compound, space group, system, method, remark, result
Ca₂Ge₇O₁₆, P4̄b2, -, "HSE06, of the electrons alone, at long wavelengths", -, linear birefringence 0.001; n 1.776
Ga₂Si₂O₇, C2/c, -, HSE06, -, computed minimum vertical gap between the valence and conduction bands 5.94 eV; volumetric mass density 4.18 g/cc; decomposition energy ΔEd (compound minus competing phases) 36 meV atom⁻¹
Mg₂GeSiN₄, Pc, -, HSE06, -, computed energy band gap 4.88 eV
ScHfN2, I41/amd, spin-orbit: if heavy, "the Boltzmann equation for a metal (r2SCAN, scaled by Ziman's formula, with PBEsol's spin-orbit correction)", -, phonon-limited electrical resistivity at 77 K from the Ziman formula 0.79 μΩ-cm
Sr₄As₂O, I4/mmm, -, G0W0 with the Wannier-Mott model (from r2SCAN), with the binding by the Wannier-Mott model, computed optical band gap (G0W0-BSE) 2.37 eV; lowest G₀W₀-BSE excitation energy at Q = 0 2.43 eV
ThTa₂O₇, C2/m, -, "r2SCAN with the gap of HSE06, with independent particles", -, 532 nm k value of the film 0.00; film n at 532 nm 2.20
pyrochlore Mn₂In₂O₇, -, -, r2SCAN, -, volumetric mass density 6.53 g/cc; decomposition energy ΔEd (compound minus competing phases) -15 meV atom⁻¹; atomization energy per atom 4.78 eV/atom
LaY₂Mg₂, Cmcm, -, r2SCAN, -, volume 30.3 Å3/atom
(100)-oriented anti-PbCl2-type cesium selenide surface, -, -, r2SCAN+rVV10, -, surface energy per unit area 0.29 J m⁻²
Ca₄RhIn, C2/c, -, r2SCAN, -, volumetric mass density 3.52 g/cc; decomposition energy ΔEd (compound minus competing phases) -3 meV atom⁻¹; atomization energy per atom 3.12 eV/atom; DOS at the Fermi level 0.41 per eV per atom
C14 HfFe₂, -, -, r2SCAN, -, volumetric mass density 11.12 g/cc; decomposition energy ΔEd (compound minus competing phases) 12 meV atom⁻¹; atomization energy per atom 5.50 eV/atom; DOS at the Fermi level 0.52 per eV per atom
Ba5SnI5, C2/m, (001) surface, r2SCAN, -, surface energy per unit area 0.19 J m⁻²
Zr3Hg, Pm-3n, -, r2SCAN, -, bulk elastic modulus 110 GPa
RbPt₂Se₃, R3̄m, -, r2SCAN, -, "lattice contribution to the thermal conductivity along a at 300 K (Boltzmann transport, r2SCAN functional) 3.24 W/mK; phonon thermal conductivity along b at 300 K from r²SCAN Boltzmann transport calculations 3.24 W/mK; c-axis phonon thermal conductivity κph at T = 300 K (Boltzmann transport equation, r²SCAN meta-GGA) 0.45 W/mK; phonon mean free path at 50% cumulative lattice thermal conductivity at 300 K (BTE, r2SCAN) 27.1 nm; Tr(κL)/3 of the isotopically pure material at 300 K (BTE, r2SCAN functional) 2.40 W/mK; four-phonon scattering fraction for heat-carrying modes at 300 K from the Boltzmann transport equation with r2SCAN 11.4 %"
Y2GaN3, C2/c, -, r2SCAN, -, volumetric mass density 5.91 g/cc; decomposition energy ΔEd (compound minus competing phases) 169 meV atom⁻¹; atomization energy per atom 5.60 eV/atom
HfTa3C2, P-3m1, -, r2SCAN, -, volume 14.2 Å3/atom